DFT results

crystal & symmetry & case & method & remark & IP [eV] \\
\hline
GeSc2SeTe3 & Imm2 & (010) surface, 8.8 Å film & DFT-PBE & - & 4.63 \\
CdInAlS₄ & R3m & nanosheet, 1 layer & DFT (LDA) & doubtful & 5.50 \\